Pnma Rh2Si(010) with 12.4 O atoms per nm², deposited at random and annealed, mean of 2 samples, 80 Å² surface cell
functional: PBEsol + Boltzmann transport
remark: the same calculation in r2SCAN missed its lab check on pure metals; a wider cell would probably scatter more; some of the deposited atoms didn't stay
complement of the specularity parameter, 1 - p (0 for specular scattering): 0.696
Δρ·d per surface, thick-film limit, averaged over current directions: 15.82 μΩ cm nm
surface-scattering contribution to the resistivity–thickness product per surface, thick-film limit, current along [100]: 20.96 μΩ cm nm
surface-scattering contribution to the resistivity–thickness product per surface, thick-film limit, current along [001]: 10.69 μΩ cm nm

Al-terminated θ-CuAl2(100) roughened by 0.5 monolayer of its own atoms on random lattice sites, mean of 2 samples, cut with its top layer 1.09 Å above the next (Al) layer, 115 Å² surface cell
functional: PBEsol + Boltzmann transport
remark: the same calculation in r2SCAN missed its lab check on pure metals; the bare face reconstructs in this cell
complement of the specularity parameter, 1 - p (0 for specular scattering): 0.785
Δρ·d per surface, thick-film limit, averaged over current directions: 11.10 μΩ cm nm
surface-scattering contribution to the resistivity–thickness product per surface, thick-film limit, current along [001]: 9.92 μΩ cm nm
surface-scattering contribution to the resistivity–thickness product per surface, thick-film limit, current along [010]: 12.29 μΩ cm nm

Co/Si-terminated B20 CoSi(100) with a flat, clean surface, cut with its top layer 0.87 Å above the next (Co/Si) layer, primitive surface cell
functional: PBEsol + Boltzmann transport
remark: the same calculation in r2SCAN missed its lab check on pure metals; leaves out conduction by topological surface states
complement of the specularity parameter, 1 - p (0 for specular scattering): 0.166
Δρ·d per surface, thick-film limit, averaged over current directions: 29.68 μΩ cm nm
size-effect resistivity increase × thickness for one surface (thick film, J ∥ lower-ρ axis of an orthogonal in-plane pair): 28.04 μΩ cm nm
product of film thickness and surface-induced resistivity increase per surface (thick film, current along the more resistive of two orthogonal in-plane directions): 31.33 μΩ cm nm
degree of diffuse electron scattering 1 - p without relaxation (0 when purely specular): 0.160
resistivity size-effect coefficient per surface, Δρ × t, thick-film limit, diffuse limit (p = 0): 178.37 μΩ cm nm

Si-terminated C54 TiSi2(011) with a flat, clean surface, cut with its top layer 0.96 Å above the next (Ti) layer, primitive surface cell, with a the shortest axis and c the longest
functional: r²SCAN + Boltzmann transport
remark: this method missed its lab check on pure metals
complement of the specularity parameter, 1 - p (0 for specular scattering): 0.345
Δρ·d per surface, thick-film limit, averaged over current directions: 8.36 μΩ cm nm
surface-scattering contribution to the resistivity–thickness product per surface, thick-film limit, current along [100]: 5.35 μΩ cm nm
surface-scattering contribution to the resistivity–thickness product per surface, thick-film limit, current along [01-1]: 11.36 μΩ cm nm
degree of diffuse electron scattering 1 - p without relaxation (0 when purely specular): 0.307
resistivity size-effect coefficient per surface, Δρ × t, thick-film limit, diffuse limit (p = 0): 24.20 μΩ cm nm